r2SCAN+rVV10 with HSE06 band edges gives Ca on As's site in monoclinic As2Se3 (space group P21/c) (on the 4e site with 3 Se neighbours at a mean 2.42 Å) (remark: a further charge may be stable; this method missed its lab check) a minimum stable charge state of -1 e.
HSE06 predicts that a Cl interstitial defect (Cl_i) in Al7BN8 (space group Cm) (chemically ordered alloy) (remark: a lower state may be missing; a charge may not be stable; the carriers may be the host's own; this method missed its lab check) has a minimum stable charge state of -3 e.
HSE06 predicts that a Ti interstitial defect (Ti_i) in ordered Ga0.5Al0.5Sb (space group P-4m2) (chemically ordered alloy) (remark: a lower state may be missing; a further charge may be stable; this method missed its lab check) has a minimum stable charge state of 0.00 e.
HSE06 predicts that a Sn substitutional on In (Sn_In) in ordered In0.25Al0.75As (space group P-43m) (chemically ordered alloy) (remark: a charge may not be stable; this method missed its lab check) has a minimum stable charge state of -1 e.
DD-RSH-CAM predicts that a K substitutional on Al (K_Al) in ordered Ga0.25Al0.75P (space group P-43m) (chemically ordered alloy) has a minimum stable charge state of -2 e.
HSE06 gives a Se substitutional on O (Se_O) in Dy2O3 (space group Ia-3) (remark: a further charge may be stable) a minimum stable charge state of -1 e.
HSE06 gives Cu on Al's site in YAG (Y3Al5O12) (space group Ia-3d) (on the 16a site with 6 O neighbours at a mean 1.92 Å) (remark: this method missed its lab check) a minimum stable charge state of -2 e.
HSE06 gives an In substitutional on Bi (In_Bi) in alpha-Bi2Te3 (remark: a further charge may be stable; a charge may not be stable; this method missed its lab check) a minimum stable charge state of -2 e.
r2SCAN+rVV10 with HSE06 band edges predicts that a Ti interstitial defect (Ti_i) in 2H-MoTe2 (space group P6_3/mmc) (remark: a lower state may be missing; a charge may not be stable) has a minimum stable charge state of -2 e.
HSE06 predicts that a Ni substitutional on Y (Ni_Y) in rhombohedral YOF (space group R-3m) (remark: a further charge may be stable; this method missed its lab check) has a minimum stable charge state of -2 e.
HSE06 predicts that a Sr substitutional on Mo (Sr_Mo) in 3R-MoS2 (remark: a further charge may be stable; a charge may not be stable) has a minimum stable charge state of -2 e.
r2SCAN+rVV10 with HSE06 band edges predicts that interstitial B in BiSbTe3 (space group P2/m) (an ordered alloy) (remark: a lower state may be missing; a further charge may be stable; this method missed its lab check) has a minimum stable charge state of 0.00 e.